DFT results

Task: estimate the AM05+U result for a neutral interstitial hydrogen atom (Hᵢ) in rhombohedral MnB₂SnO₆ in R-3 (periodic cell with 40 atoms).
Answer: net spin moment of the cell 19 μB and largest spin moment on one atom 4.675 μB

Task: estimate the BEEF-vdW result for tellurium incorporated on the phosphorus sublattice (Te_{P}) in monoclinic potassium indium phosphide K₃InP₂ in C2/c (1 out of 8) (remark: doubtful).
Answer: net spin moment of the cell 0.067 μB and largest spin moment on one atom 0.008 μB

Q: What does LDA give for Ta substituting for Hf (site 4 of 4) in Hf4ZrS2Se8 in P3m1 (1 in 12) (remark: doubtful)?
A: The net spin moment of the cell is 0.012 μB and the largest spin moment on one atom is 0.004 μB.

Q: What does GGA-PBEsol give for a neutral indium monovacancy (V_{In}) (site 1 of 2) in tetragonal ordered In₀.₇₅Ga₀.₂₅N in P-4m2 (periodic cell with 32 atoms)?
A: The net spin moment of the cell is 2.917 μB and the largest spin moment on one atom is 0.586 μB.

Q: What does LDA give for Na substituting for Si (site 2 of 2) in 4H-SiC in P63mc (1 in 16) (remark: doubtful)?
A: The net spin moment of the cell is 0.331 μB and the largest spin moment on one atom is 0.041 μB.

Task: estimate the HSE06 result for a neutral nitrogen monovacancy (V_{N}) (site 6 of 8) in trigonal ordered Sc₀.₁₂₅In₀.₁₂₅Al₀.₇₅N in P3m1 (periodic cell with 64 atoms) (remark: doubtful).
Answer: net spin moment of the cell 0.500 μB and largest spin moment on one atom 0.033 μB

Q: What does r²SCAN+rVV10 give for bismuth incorporated on the copper sublattice (Bi_{Cu}) (4-fold site) in α-Cu₃V₂O₈ in P-1 (1 out of 6)?
A: The net spin moment of the cell is 4 μB and the largest spin moment on one atom is 0.636 μB.

Task: estimate the AM05 result for a neutral Si vacancy (site 5 of 5) in SnSi11 in P31m (36-atom cell) (remark: doubtful).
Answer: net spin moment of the cell 0.250 μB and largest spin moment on one atom 0.041 μB

Task: estimate the mBEEF result for copper incorporated on the magnesium sublattice (Cu_{Mg}) in trigonal ordered Mg₀.₂₅Cd₀.₇₅S in P3m1 (1 out of 4).
Answer: net spin moment of the cell 1 μB and largest spin moment on one atom 0.500 μB

Task: estimate the r²SCAN result for a neutral fluorine monovacancy (V_{F}) (site 2 of 3) in orthorhombic cesium yttrium fluoride CsY₂F₇ in Cmmm (periodic cell with 40 atoms).
Answer: net spin moment of the cell 1 μB and largest spin moment on one atom 0.055 μB

Task: estimate the r²SCAN result for a neutral iron monovacancy (V_{Fe}) in melilite-type Ba₂FeGe₂O₇ (periodic cell with 48 atoms).
Answer: net spin moment of the cell 14 μB and largest spin moment on one atom 3.814 μB

Q: What does r²SCAN+rVV10 give for zinc incorporated on the aluminum sublattice (Zn_{Al}) in monoclinic AgAlSe₂O₈ in C2/m (1 out of 4) (remark: doubtful)?
A: The net spin moment of the cell is 0.258 μB and the largest spin moment on one atom is 0.189 μB.

Task: estimate the rev-vdW-DF2 result for silicon incorporated on the arsenic sublattice (Si_{As}) in orthorhombic AsOF in Pna2₁ (1 out of 8).
Answer: net spin moment of the cell 1.002 μB and largest spin moment on one atom 0.284 μB

Task: estimate the GGA-PBEsol result for nitrogen incorporated on the oxygen sublattice (N_{O}) (site 1 of 4) in triclinic potassium lead oxide K₂PbO₂ in P-1 (1 out of 16).
Answer: net spin moment of the cell 1 μB and largest spin moment on one atom 0.693 μB

Q: What does TM give for lead incorporated on the gallium sublattice (Pb_{Ga}) (site 1 of 3) in rhombohedral ordered Ga₀.₃₇₅Al₀.₆₂₅P in R3m (1 out of 9) (remark: doubtful)?
A: The net spin moment of the cell is 0.250 μB and the largest spin moment on one atom is 0.031 μB.

Task: estimate the r²SCAN+D3(BJ) result for tellurium incorporated on the scandium sublattice (Te_{Sc}) in orthorhombic yttrium scandium oxide YScO₃ in Pnma (1 out of 8).
Answer: net spin moment of the cell 1 μB

Task: estimate the vdW-DF2 result for Ge substituting for Al (next to 2 Co and 6 Fe) in FeCoAl2 in Pmma (1 in 16) (remark: doubtful: the result may owe much to the strain of another method's geometry).
Answer: net spin moment of the cell 2.33 μB and largest spin moment on one atom 1.044 μB

Task: estimate the LDA result for a neutral indium monovacancy (V_{In}) in trigonal ordered In₀.₅Ga₀.₅P in P3m1 (periodic cell with 36 atoms) (remark: doubtful).
Answer: net spin moment of the cell 0.247 μB and largest spin moment on one atom 0.048 μB

Task: estimate the r²SCAN result for sulfur incorporated on the bromine sublattice (S_{Br}) in rhombohedral Ba₂AuO₂Br in R-3m (1 out of 4).
Answer: net spin moment of the cell 1 μB and largest spin moment on one atom 0.197 μB

Task: estimate the GAM result for a neutral tin-on-sulfur antisite defect (Sn_{S}) (site 1 of 8) in trigonal zirconium titanium tin sulfide ZrTi₂SnS₈ in P3m1 (periodic cell with 36 atoms).
Answer: net spin moment of the cell 3.967 μB and largest spin moment on one atom 0.662 μB

Task: estimate the GGA-PBEsol result for manganese incorporated on the calcium sublattice (Mn_{Ca}) in monoclinic calcium aluminum oxide CaAl₂O₄ in P2₁/m (1 out of 4).
Answer: net spin moment of the cell 5 μB and largest spin moment on one atom 4.326 μB

Q: What does r²SCAN+rVV10 give for silver incorporated on the lithium sublattice (Ag_{Li}) in rhombohedral lithium lanthanum iron oxide LiLa₂FeO₆ in R-3 (1 out of 4) (remark: not the ground state)?
A: The net spin moment of the cell is 12 μB and the largest spin moment on one atom is 2.494 μB.

Q: What does r²SCAN+rVV10 give for a neutral chromium-on-phosphorus antisite defect (Cr_{P}) in trigonal LaCrP₂O₈ in P-3 (periodic cell with 36 atoms)?
A: The net spin moment of the cell is 10 μB and the largest spin moment on one atom is 2.504 μB.

Task: estimate the optB88-vdW result for triclinic Y₃MnAlPS₆ in P1 (middle dopant pair) (remark: not the ground state; doubtful: the moment doesn't fit the electron count, so bands are partly filled on this k-mesh).
Answer: net spin moment of the cell 7.594 μB and largest spin moment on one atom 3.605 μB